Simulation summary

Compound	Case	Method	Remark	Reaction energy of ligand uptake [eV]
amorphous HfOF2	reaction HfH* + F* + SiH4(g) → HfH2* + SiH3F(g) at a top Hf atom (originally bonded to 6 F), 1.39 nm² cell	r2SCAN+rVV10	not checked against measurements; one site of one small amorphous model	0.96
SrF<sub>2</sub>(111)	reaction Sr(OCH3)* + F* + Si(CH3)3(OCH3)(g) → Sr(OCH3)2* + SiF(CH3)3(g) at a top Sr atom (originally bonded to 7 F), cell area 1.29 nm²	HSE06-D3(BJ)//r2SCAN+rVV10	not checked against measurements	0.29
MnCl<sub>2</sub>(10-14)	reaction Mn* + THF(g) → Mn(THF)* at a top Mn atom (originally bonded to 5 Cl), cell area 1.58 nm²	ωB97M-V//r2SCAN+rVV10	not checked against measurements	-1.10
YF3(010)	reaction Y* + F* + SiBr4(g) → YBr* + SiFBr3(g) at a top Y atom (originally bonded to 8 F), 1.66 nm² cell	RPBE//r2SCAN+rVV10	not checked against measurements	-0.13
fluorinated m-ZrO<sub>2</sub>(-111) with 18.0 F/nm²	reaction ZrCl2* + F* + HCl(g) → ZrCl3* + HF(g) at a top Zr atom (originally bonded to 6 F; already out on the surface, 6.4 Å from its lattice site), after surface restructuring, in a cell of 1.33 nm²	rev-vdW-DF2//r2SCAN+rVV10	not checked against measurements; the surface has many rebuilt forms, and lower ones may exist; the surface is metastable, as it has a lower form	0.26
ZnF<sub>2</sub>(110)	reaction Zn(acnac)* + F* + Hacnac(g) → Zn(acnac)2* + HF(g) (acnac = 4-iminopent-2-en-2-olate) at a top Zn atom (originally bonded to 5 F), cell area 1.65 nm²	r2SCAN+rVV10	not checked against measurements; a state may be metastable	0.53
CuCl(110)	reaction Cu(SMe2)* + SMe2(g) → Cu(SMe2)2* at a top Cu atom (originally bonded to 3 Cl), cell area 1.60 nm²	RPBE//r2SCAN+rVV10	not checked against measurements; the whole slab distorted, so it may not be the real surface	0.01
bare (111) facet of bixbyite-structured Sc<sub>2</sub>O<sub>3</sub>	reaction Sc(hfac)2* + Hhfac(g) → Sc(hfac)3* + H* (on O) at a top Sc atom (originally bonded to 5 O), cell area 1.67 nm²	HSE06-D3(BJ)//r2SCAN+rVV10	not checked against measurements; a state may be metastable; crowded by its periodic images; the last uptake includes an O atom's return to its site	-1.89
clean β-Ga<sub>2</sub>O<sub>3</sub>(010) surface	reaction GaCl3* + NMe3(g) → GaCl3(NMe3)* at a top Ga atom (originally bonded to 3 O), cell area 1.37 nm²	rev-vdW-DF2//r2SCAN+rVV10	not checked against measurements; a state may be metastable; the surface is metastable, as it has a lower form	-0.80
α-AlF<sub>3</sub>(01-12) at its sixfold-coordinated site	reaction Al(NMe2)* + F* + HNMe2(g) → Al(NMe2)2* + HF(g) at a top Al atom (originally bonded to 6 F), cell area 1.92 nm²	ωB97M-V//r2SCAN+rVV10	not checked against measurements; a state may be metastable	1.19
β-ZrF<sub>4</sub>(100) slab with one ZrF<sub>4</sub> unit added	reaction Zr* + F* + Htfac(g) → Zr(tfac)* + HF(g) (tfac = trifluoroacetylacetonate) at the added Zr atom (originally bonded to 6 F), cell area 1.54 nm²	r2SCAN+rVV10	not checked against measurements	-0.72
bare Cr2O3(01-12)	reaction Cr(HCOO)2* + HCOOH(g) → Cr(HCOO)3* + H* (on O) at a top Cr atom (originally bonded to 5 O), 1.32 nm² cell	HSE06-D3(BJ)//r2SCAN+rVV10	not checked against measurements; a state may be metastable; the last uptake includes an O atom's return to its site	-2.25
NiCl2(10-14) with one added NiCl2 unit	reaction Ni* + en(g) → Ni(en)* (en = ethylenediamine) at the added Ni atom (originally bonded to 4 Cl), 1.44 nm² cell	RPBE//r2SCAN+rVV10	not checked against measurements; its electronic state is in doubt	-1.62
MgF<sub>2</sub>(110)	reaction Mg(CH3COO)* + F* + CH3COOH(g) → Mg(CH3COO)2* + HF(g) at a top Mg atom (originally bonded to 5 F), cell area 1.58 nm²	HSE06-D3(BJ)//r2SCAN+rVV10	not checked against measurements; a state may be metastable	0.12
GaF<sub>3</sub>(01-12) (6-fold coordinated site)	reaction Ga(HCOO)* + F* + HCOOH(g) → Ga(HCOO)2* + HF(g) at a top Ga atom (originally bonded to 6 F), cell area 2.01 nm²	rev-vdW-DF2//r2SCAN+rVV10	not checked against measurements; a state may be metastable	-0.32
GaN(0001) with three F for every four top Ga atoms	reaction Ga* + F* + CH3OH(g) → Ga(OCH3)* + HF(g) at a top Ga atom (originally bonded to 3 N and 3 F), cell area 1.40 nm²	rev-vdW-DF2//r2SCAN+rVV10	not checked against measurements; the polar slab has an unscreened field	-0.34
amorphous HfF<sub>4</sub>	reaction Hf(NMe2)2* + F* + Ga(NMe2)3(g) → Hf(NMe2)3* + GaF(NMe2)2(g) at a top Hf atom (originally bonded to 6 F), cell area 1.39 nm²	rev-vdW-DF2//r2SCAN+rVV10	not checked against measurements; a state may be metastable; one site of one small amorphous model	0.43
bare anatase TiO<sub>2</sub>(101)	reaction Ti(CF3COO)3* + CF3COOH(g) → Ti(CF3COO)4* + H* (on O) at a top Ti atom (originally bonded to 5 O), cell area 1.55 nm²	RPBE//r2SCAN+rVV10	not checked against measurements; a state may be metastable; the last uptake includes an O atom's return to its site	-1.04
CdF<sub>2</sub>(111)	reaction Cd(CO)* + CO(g) → Cd(CO)2* at a top Cd atom (originally bonded to 7 F), cell area 1.50 nm²	RPBE//r2SCAN+rVV10	not checked against measurements; a state may be metastable	2.00
AlN(0001) with three F for every four top Al atoms	reaction Al* + F* + Si(CH3)3(OCH3)(g) → Al(OCH3)* + SiF(CH3)3(g) at a top Al atom (originally bonded to 3 N and 3 F), cell area 1.33 nm²	HSE06-D3(BJ)//r2SCAN+rVV10	not checked against measurements; the polar slab has an unscreened field	-0.90
CaF2(111)	reaction Ca(Me2amd)* + F* + H(Me2amd)(g) → Ca(Me2amd)2* + HF(g) (Me2amd = N,N'-dimethylacetamidinate) at a top Ca atom (originally bonded to 7 F), 1.52 nm² cell	r2SCAN+rVV10	not checked against measurements; a state may be metastable	1.19
fluorinated α-Al2O3(0001), with 15.3 F per nm²	reaction Al* + F* + NH3(g) → Al(NH2)* + HF(g) at a top Al atom (originally bonded to 3 O and 3 F), 1.37 nm² cell	ωB97M-V//r2SCAN+rVV10	not checked against measurements	0.72
ScF<sub>3</sub>(100) (6-fold coordinated site)	reaction Sc* + PMe3(g) → Sc(PMe3)* at a top Sc atom (originally bonded to 6 F), cell area 1.62 nm²	rev-vdW-DF2//r2SCAN+rVV10	not checked against measurements; a state may be metastable	-1.09
β-ZrF<sub>4</sub> (100) surface	reaction Zr(OH)* + F* + H2O(g) → Zr(OH)2* + HF(g) at a top Zr atom (originally bonded to 6 F), cell area 1.54 nm²	r2SCAN+rVV10	not checked against measurements	0.32
chlorinated monoclinic HfO<sub>2</sub>(-111) surface at a Cl coverage of 9.2 nm⁻²	reaction Hf(OH)3* + Cl* + H2O(g) → Hf(OH)4* + HCl(g) at a top Hf atom (originally bonded to 4 O and 3 Cl), cell area 1.31 nm²	HSE06-D3(BJ)//r2SCAN+rVV10	not checked against measurements; a state may be metastable; includes the strain of a crowded layer; may include a rearrangement of the surface	0.12
bare CuO(111)	reaction CuCl2(PMe3)* + PMe3(g) → CuCl2(PMe3)2* at a top Cu atom (originally bonded to 3 O), 1.39 nm² cell	RPBE//r2SCAN+rVV10	not checked against measurements; a state is an ion pair, not a neutral adsorbed molecule; a state may be metastable; an electron also moves, which the equation doesn't show; its electronic state is in doubt; r2SCAN+rVV10 distorts this crystal's cell	-0.63
surface-fluorinated bixbyite Y<sub>2</sub>O<sub>3</sub>(111) (F coverage: 3.1 atoms/nm²)	reaction Y* + CO(g) → Y(CO)* at a top Y atom (originally bonded to 3 O and 3 F), cell area 1.94 nm²	r2SCAN+rVV10	not checked against measurements; a state may be metastable	-0.21
CrF<sub>3</sub>(01-12) at its fivefold site	reaction Cr(CH3)2* + F* + CH4(g) → Cr(CH3)3* + HF(g) at a top Cr atom (originally bonded to 5 F), cell area 1.27 nm²	rev-vdW-DF2//r2SCAN+rVV10	not checked against measurements; a state may be metastable; includes a rearrangement of the surface; its electronic state is in doubt	3.03
CuCl<sub>2</sub>(001)	reaction Cu(CF3COO)* + Cl* + CF3COOH(g) → Cu(CF3COO)2* + HCl(g) at a top Cu atom (originally bonded to 4 Cl), cell area 1.67 nm²	rev-vdW-DF2//r2SCAN+rVV10	not checked against measurements; a lower magnetic state may exist; its electronic state is in doubt	0.56
amorphous SiO<sub>2</sub> with 1.4 free OH per nm²	reaction Si* + CF3COOH(g) → Si(CF3COO)* + H* (on O) at a top Si atom (originally bonded to 4 O), cell area 1.45 nm²	rev-vdW-DF2//r2SCAN+rVV10	not checked against measurements; a state may be metastable; one patch of a glass that a learned potential made; the site is in a strained three-membered ring; the surface is metastable, as it has a lower form	-1.55
bare MgO(100) surface	reaction MgCl2* + PEt3(g) → MgCl2(PEt3)* at a top Mg atom (originally bonded to 5 O), cell area 1.41 nm²	r2SCAN+rVV10	not checked against measurements; a state may be metastable	-0.99
bare CoO(100) surface	reaction Co(CH3COO)* + CH3COOH(g) → Co(CH3COO)2* + H* (on O) at a top Co atom (originally bonded to 5 O), cell area 1.42 nm²	HSE06-D3(BJ)//r2SCAN+rVV10	not checked against measurements	-0.99